Within r²SCAN, Si on Pt's site at the coherent twin boundary on (111) in Pt (space group Fm-3m) (remark: this method missed its lab check; a lower structure may be missing) is found to have a change in fault energy per 1% of sites, estimated for a dilute random solid solution of -1.6 mJ/m².
Within HSE, Fe interstitial migration in alpha-quartz GeO2 (space group #152) (path: the lowest for long-range travel along one line, charge +3) (remark: the supercell may bias an open shell's anisotropy; not checked against measurements) is found to have a lowest eigenvalue of the saddle-point elastic dipole tensor relative to the orientation-averaged ground state (positive for lattice expansion) of -3.2 eV, a middle eigenvalue of ΔP = P_saddle − ⟨P_ground state⟩, with ⟨ ⟩ the average over orientations (positive for lattice expansion) of 0.0 eV and a largest principal value of the saddle-point elastic dipole tensor relative to the orientationally averaged ground-state dipole tensor (positive for lattice expansion) of 5.4 eV.
Within r²SCAN, an O atom (bonded to 2 In and 1 Ga; 2.48 Å from the defect) at an O vacancy holding one H (charge -1; as H on metal; the missing O was bonded to 3 In and 1 Ga; nearest metals In at 1.6 Å, Ga at 1.7 Å, In at 2.4 Å, In at 2.4 Å and Ga at 3.6 Å) in amorphous indium gallium oxide with an atomic In:Ga ratio of 1:1 (remark: not checked against measurements; a learned potential made the glass; metals trap two of the electrons, and in HSE06 such forms are almost never as stable as charge +1; without the cell's charged background, about 0.2 eV higher per unit of positive charge; with the core hole its sign may differ) is found to have an initial-state O 1s core-level binding energy shift relative to the O average in the defect-free film of -0.06 eV and an O 1s BE shift (initial state only, same atom, defective minus pristine) of 0.20 eV.
Within r2SCAN+rVV10, an isolated W adatom on Cu(100) whose top layer contains Ag at a fraction of 1/4 (remark: not checked against measurements; the search for paths was incomplete; the adatom is metastable, as it's lower once it enters or rearranges the surface; the added element's arrangement is assumed) is found to have an adatom migration barrier for hopping in the most favourable direction of 0.624 eV and a surface exchange barrier of 0.243 eV.
Si-site Bi in sinoite (Si2N2O) (charge -2, spin 1/2, about C1 symmetry, nucleus: O with 2 Si at 1.61 to 1.66 Å, 5.27 Å from the atom with the most spin) was studied in PBEsol on HSE06 geometries (remark: this charge is never the stable one), where its ¹⁷O isotropic hyperfine coupling constant equals -5.56 MHz, its ¹⁷O anisotropic hfi parameter (A∥ − a)/2 equals -1.21 MHz, its ¹⁷O quadrupolar coupling constant CQ equals -4.61 MHz and its N↑ − N↓ in the atom's Voronoi cell equals 0.009 electrons.
Within ωB97M-V/SMD//B3LYP-D4 with 12 explicit outer waters, the aqueous equilibrium [As(C6H4O2)(OH)4]⁻ + C6H6O2 ⇌ [As(C6H4O2)2(OH)2]⁻ + 2 H2O (ligand, in any protonation state: catecholate) (remark: not checked against measurements, and ωB97M-V/SMD's mean absolute error on binding constants is 2.5 log units) is found to have a common logarithm of the reaction equilibrium constant at 25 °C of 4.9 and a standard Gibbs free energy change for the reaction at 25 °C of -27.7 kJ/mol.
A loss peak (mostly the antisymmetric deformation of CH3 bonded to Si) in the infrared difference spectrum (after less before, reacting groups only, field normal to the surface, 20 cm-1 line width) of the step O-SiMe3* + Si2Cl6 → O-Si(SiCl3)Cl2* + SiMe3Cl (earlier: SiMe3(NMe2) binds at O-H and loses NMe2 as HNMe2; SiCl3 = trichlorosilyl) on SiO2(101) (α-cristobalite, 4.9 single silanols/nm²) (supercell cross-section 1.6 nm²) was studied in r2SCAN+rVV10 (remark: not checked against measurements; the product may have lower forms), where its IR intensity loss per cell (equivalent single line of the same peak height) equals 7.3 km/mol.
Si on Al's site next to Zr on Al's site in wurtzite AlN (space group P63mc) (charge 0, C1 symmetry) was studied in HSE06 at r2SCAN's lattice, where its d_min(Si–N) at the defect equals 1.706 Å.
An O atom (bonded to 2 O) of intact adsorbed O3 on fluorinated monoclinic HfO2(-111) surface (18.3 F/nm²) (θ = 0.76 nm⁻²) was studied in r2SCAN ΔSCF on r2SCAN+rVV10 geometries (remark: its lab check passed, but had no case like this; the surface is metastable, as it has a lower form; functionals disagree widely), where its initial-state contribution to the substrate-referenced oxygen 1s binding-energy shift equals 7.59 eV.
The ligand transfer F* + Ga(NMe2)3 → NMe2* + GaF(NMe2)2, which hands NMe2 to a top Al atom (originally bonded to 5 F) on α-AlF3(01-12) at its fivefold site (1.92 nm² cell) was studied in r2SCAN+rVV10 (remark: not checked against measurements; other bonds change too), where its ΔE_rxn (separated reactants → separated products) equals 0.67 eV and its energy of the desorbed gaseous product relative to its adsorbed state equals 3.34 eV.
Within RPBE on rescaled r2SCAN geometries, a freestanding 1.07 nm (001) film of orthorhombic TiSi2 (space group #70) (a < b < c setting, 5 atomic layers thick, ordered Cl adlayer on the top surface at 5.1 atoms/nm², T = 300 K, transport along [100]) (remark: not checked against measurements; for the clean film: functionals differ widely on its moments) is found to have a G_bal/G_bal,clean along the same crystal direction of 0.836.
Within ωB97M-V/SMD//B3LYP-D4 with no outer waters and a literature proton hydration energy, the aqueous deprotonation with ligand loss [Pt(C3H3O4)(H2O)3]⁺ → [Pt(C3H2O4)(H2O)2] + H2O + H⁺ (ligand, in any protonation state: malonate) (remark: this method missed its lab check; the method's mean absolute error on like measurements is 4.1 log units; a structure keeps a stray imaginary mode) is found to have an acid dissociation exponent at 25 °C of -6.3 and a standard Gibbs free energy change for the reaction at 25 °C of -36.1 kJ/mol.
Within r²SCAN, Y-site Cu in cubic Y2O3 (yttrium site having 6 oxygen neighbours, mean distance 2.28 Å, excess of spin-up over spin-down worth 1 μB at charge +1 and 2 μB at charge 0, charge 0 relaxed to a metastable form) is found to have a configuration-coordinate difference ΔQ between the q = +1 and q = 0 equilibrium geometries of 6.87 amu^½ Å and a largest atom displacement on changing charge state, +1/0 of 0.66 Å.
In migration by the vacancy mechanism in HfC (space group Fm-3m) (on Hf's site, paired with a vacancy of Hf) was studied in r²SCAN (remark: not checked against measurements; a lower resting form isn't counted), where its impurity–vacancy binding energy (positive if attractive) equals 1.79 eV.
Within DD-PBE0 on HSE06 geometries, Al-site Ir in alpha-Al2O3 (space group #167) (charge +2, spin 1, about C1 symmetry, nucleus: O with 3 Al at 1.91 to 2.12 Å and 1 Ir at 1.96 Å, 1.96 Å from the atom with the most spin) is found to have a ¹⁷O isotropic hyperfine coupling constant of -4.33 MHz, a ¹⁷O anisotropic hfi parameter (A∥ − a)/2 of -6.16 MHz, a ¹⁷O quadrupolar coupling constant CQ of -4.88 MHz and a N↑ − N↓ in the atom's Voronoi cell of 0.060 electrons.
Within r2SCAN+rVV10, a 3-layer stack of α-In2Se3-type In2S3 (fourfold side down) in AbBcA BcCaB CaAbC stacking (stacking listed bottom to top, anions in uppercase) (remark: not checked against measurements; rough, as the gap is nearly or fully closed) is found to have a share of the CBM partial charge density in layer 2 from the bottom of 0.00 % and a share of the CBM partial charge density in layer 3 from the bottom of 100 %.